CsNa2Bi [Pmmn, orthorhombic], neutral Cs vacancy (V_Cs), 32 atoms per supercell
functional: DFT-r2SCAN
mean outward shift of the defect site's first shell of neighbours: -0.057 Å
largest shift of a host atom: 0.186 Å

Mg3La4Ag [P4/mmm, tetragonal], neutral La vacancy (V_La) (14-fold site), 32 atoms per supercell
functional: DFT-PBEsol
mean outward shift of the defect site's first shell of neighbours: -0.095 Å
largest shift of a host atom: 1.089 Å

La3Pt7Ag2 [C2/m], neutral Pt vacancy (7-fold site), 36-atom cell
functional: DFT-r2SCAN
mean outward shift of the defect site's first shell of neighbours: -0.040 Å
largest shift of a host atom: 0.325 Å

Sr2Cu4AsSb3 [P-4m2, tetragonal], neutral Sb antisite on the Cu site (Sb_Cu) (site 2 of 3), 30 atoms per supercell
functional: DFT-r2SCAN
mean outward shift of the defect site's first shell of neighbours: 0.264 Å
largest shift of a host atom: 0.283 Å

ScIr2NiB [P4/mmm, tetragonal], neutral B antisite on the Ni site (B_Ni), 30 atoms per supercell
functional: DFT-r2SCAN
mean outward shift of the defect site's first shell of neighbours: -0.993 Å
largest shift of a host atom: 1.010 Å

Cd2SnZn2Te5 [Cm], neutral Zn-on-Cd antisite, 30-atom cell
functional: DFT-HSE06
mean outward shift of the defect site's first shell of neighbours: -0.143 Å
largest shift of a host atom: 0.155 Å

CsBiNb2O7 [Pmc21], neutral Nb vacancy, 44-atom cell
functional: DFT-r2SCAN
mean outward shift of the defect site's first shell of neighbours: -0.142 Å
largest shift of a host atom: 1.077 Å

Ti3TaRu3Co [P4mm, tetragonal], neutral Ru antisite on the Co site (Ru_Co), 32 atoms per supercell
functional: DFT-r2SCAN
mean outward shift of the defect site's first shell of neighbours: 0.015 Å
largest shift of a host atom: 0.028 Å

Mg3Sc2Au2Zn [P-4m2, tetragonal], neutral Sc vacancy (V_Sc), 32 atoms per supercell
functional: DFT-r2SCAN
mean outward shift of the defect site's first shell of neighbours: -0.212 Å
largest shift of a host atom: 0.942 Å

CoPt4Ni3Si8 [Pm, monoclinic], neutral Pt vacancy (V_Pt) (site 1 of 4), 32 atoms per supercell
functional: DFT-r2SCAN
mean outward shift of the defect site's first shell of neighbours: -0.110 Å
largest shift of a host atom: 0.283 Å

KPO2F2 [Pnma, orthorhombic], neutral P vacancy (V_P), 24 atoms per supercell
functional: DFT-HSE06
remark: doubtful: the result may have an error that comes from the set-up or the analysis
mean outward shift of the defect site's first shell of neighbours: -0.571 Å

Hf3Ta2NbC6 [P-3m1], neutral Hf vacancy (site 1 of 2), 36-atom cell
functional: DFT-r2SCAN
mean outward shift of the defect site's first shell of neighbours: 0.078 Å
largest shift of a host atom: 0.078 Å

Ta2VRu5 [Pbam, orthorhombic], neutral vanadium vacancy (Vac_V), 32 atoms per supercell
functional: DFT-r2SCAN
mean outward shift of the defect site's first shell of neighbours: -0.032 Å
largest shift of a host atom: 0.086 Å

HfZrZn4 [F-43m], neutral Zr vacancy, 24-atom cell
functional: DFT-r2SCAN
mean outward shift of the defect site's first shell of neighbours: -0.026 Å
largest shift of a host atom: 0.204 Å

Sc2In2GaN5 [R-3m, rhombohedral], neutral Ga antisite on the Sc site (Ga_Sc), 30 atoms per supercell
functional: DFT-HSE06
mean outward shift of the defect site's first shell of neighbours: -0.055 Å
largest shift of a host atom: 0.073 Å

In4Al2P3As3 [R3, rhombohedral], neutral P vacancy (V_P), 24 atoms per supercell
functional: DFT-r2SCAN
mean outward shift of the defect site's first shell of neighbours: -0.105 Å
largest shift of a host atom: 0.721 Å

Sr2Cu4SnGe3 [P-4m2], neutral Cu vacancy (site 2 of 3), 30-atom cell
functional: DFT-r2SCAN
mean outward shift of the defect site's first shell of neighbours: 0.041 Å
largest shift of a host atom: 0.134 Å

Mg5Y3 [Cmmm, orthorhombic], neutral Mg vacancy (V_Mg) (site 1 of 3), 32 atoms per supercell
functional: DFT-r2SCAN
remark: doubtful: the result may have an error that comes from the set-up or the analysis
mean outward shift of the defect site's first shell of neighbours: -0.026 Å

NiAg3In6 [P3m1, trigonal], neutral In vacancy (V_In) (next to 5 Ag and 6 In), 30 atoms per supercell
functional: DFT-r2SCAN
mean outward shift of the defect site's first shell of neighbours: -0.078 Å
largest shift of a host atom: 0.184 Å

In4Ga2P5As [Pm], neutral Ga vacancy (next to 4 P), 24-atom cell
functional: DFT-r2SCAN
mean outward shift of the defect site's first shell of neighbours: -0.042 Å
largest shift of a host atom: 0.300 Å

Sr3BiO6 [R-3, rhombohedral], neutral Sr vacancy (V_Sr), 40 atoms per supercell
functional: DFT-r2SCAN
mean outward shift of the defect site's first shell of neighbours: 0.284 Å
largest shift of a host atom: 0.544 Å

Sc2Mn3Al [R-3m, rhombohedral], neutral Al vacancy (V_Al), 24 atoms per supercell
functional: DFT-r2SCAN
mean outward shift of the defect site's first shell of neighbours: -0.010 Å
largest shift of a host atom: 0.082 Å

ScPd9Ag2 [P4/mmm, tetragonal], neutral Ag vacancy (V_Ag), 24 atoms per supercell
functional: DFT-r2SCAN
mean outward shift of the defect site's first shell of neighbours: -0.048 Å
largest shift of a host atom: 0.092 Å

ordered Sn0.6Ge0.4 [Cm, monoclinic], neutral Sn vacancy (V_Sn) (site 1 of 6), 30 atoms per supercell
functional: DFT-r2SCAN
mean outward shift of the defect site's first shell of neighbours: -0.669 Å
largest shift of a host atom: 2.430 Å

CrCo7 [Fm-3m, cubic], neutral Cr vacancy (V_Cr), 32 atoms per supercell
functional: DFT-r2SCAN
mean outward shift of the defect site's first shell of neighbours: -0.063 Å
largest shift of a host atom: 0.063 Å

CdZnSSe [Pm, monoclinic], neutral Se vacancy (V_Se) (site 1 of 4), 32 atoms per supercell
functional: DFT-HSE06
mean outward shift of the defect site's first shell of neighbours: -0.232 Å
largest shift of a host atom: 0.555 Å

VNi14Ga [P4/mmm, tetragonal], neutral Ni vacancy (Vac_Ni) (site 3 of 5), 32 atoms per supercell
functional: DFT-r2SCAN
remark: doubtful
mean outward shift of the defect site's first shell of neighbours: -0.021 Å
largest shift of a host atom: 0.033 Å

Sc4InGa3N8 [P3m1, trigonal], neutral Sc vacancy (V_Sc) (site 4 of 4), 48 atoms per supercell
functional: DFT-r2SCAN
mean outward shift of the defect site's first shell of neighbours: 0.179 Å
largest shift of a host atom: 0.235 Å

Sc3FeGa3Sn2 [P-62m], neutral Fe-on-Sn antisite, 27-atom cell
functional: DFT-r2SCAN
mean outward shift of the defect site's first shell of neighbours: -0.245 Å
largest shift of a host atom: 0.381 Å

Ba2CuGeSi2 [Fmmm, orthorhombic], neutral Si vacancy (V_Si), 24 atoms per supercell
functional: DFT-r2SCAN
mean outward shift of the defect site's first shell of neighbours: 0.224 Å
largest shift of a host atom: 0.431 Å

BaCaTa2O6 [P4/mmm, tetragonal], neutral O vacancy (V_O) (6-fold site), 30 atoms per supercell
functional: DFT-r2SCAN
mean outward shift of the defect site's first shell of neighbours: -0.023 Å
largest shift of a host atom: 0.112 Å

Mg3ZnO4 [P-43m], neutral O vacancy, 32-atom cell
functional: DFT-r2SCAN
mean outward shift of the defect site's first shell of neighbours: -0.047 Å
largest shift of a host atom: 0.277 Å